crystal & symmetry & method & result & measured \\
\hline
IrOF4 & I4/m & r2SCAN & computed direct gap Eg^dir 0.80 eV & - \\
ScGeIF5 & Cm & HSE06 & computed direct gap Eg^dir 3.18 eV; computed fundamental gap including spin–orbit effects 2.89 eV & - \\
BiNbReO6 (bismuth niobium rhenium oxide) & P-1 & HSE06 & computed direct gap Eg^dir 2.15 eV; crystal density 8.50 g cm⁻³; energy above the convex hull of competing phases 47 meV per atom & - \\
Cd3Fe5Ga4S16 (cadmium iron gallium sulfide) & P1 & HSE06 & computed direct gap Eg^dir 2.19 eV & - \\
MgHgSe2 (magnesium mercury selenide) & I-42d & HSE06 & computed direct gap Eg^dir 1.69 eV & - \\
BaSrTc2O6 (barium strontium technetium oxide) & P4/mmm & HSE06 & computed direct gap Eg^dir 2.86 eV; crystal density 6.79 g cm⁻³; energy above the convex hull of competing phases 6 meV per atom & - \\
FeRhO3 (iron rhodium oxide) & P63/mmc & HSE06 & computed direct gap Eg^dir 2.25 eV; crystal density 6.45 g cm⁻³; energy above the convex hull of competing phases 24 meV per atom & - \\
Fr4CuGaTe4 (francium copper gallium telluride) & I222 & HSE06 & computed direct gap Eg^dir 2.19 eV & - \\
TlFeTe2 (thallium iron telluride) & P21/c & HSE06 & computed direct gap Eg^dir 1.32 eV; computed fundamental gap including spin–orbit effects 1.28 eV; crystal density 6.17 g cm⁻³; energy above the convex hull of competing phases 53 meV per atom & TlFeTe2 (phase not stated): band gap 0.42 eV (electrical conductivity vs temperature) \\
Pd3SnO5 (palladium tin oxide) & P1 & r2SCAN+rVV10 & computed direct gap Eg^dir 0.37 eV & - \\
Sr2RuO5 & C2/c & HSE06 & computed direct gap Eg^dir 1.78 eV; crystal density 5.55 g cm⁻³ & - \\
BiPaNpO6 (bismuth protactinium neptunium oxide) & P3m1 & HSE06 & computed direct gap Eg^dir 3.06 eV; crystal density 10.52 g cm⁻³; energy above the convex hull of competing phases 12 meV per atom & - \\
Cu2ZnO4 (copper zinc oxide) & I41/a & HSE06 & computed direct gap Eg^dir 2.05 eV & - \\
Mn2GeWO6 & P21/c & HSE06 & computed direct gap Eg^dir 1.67 eV; crystal density 7.44 g cm⁻³; energy above the convex hull of competing phases 197 meV per atom & - \\
Cs4SnGe8 (cesium tin germanide) & Cm & HSE06 & computed direct gap Eg^dir 2.27 eV; computed fundamental gap including spin–orbit effects 2.13 eV & - \\
Zr2WN4 (zirconium tungsten nitride) & P-1 & HSE06 & computed direct gap Eg^dir 1.07 eV; crystal density 8.09 g cm⁻³ & - \\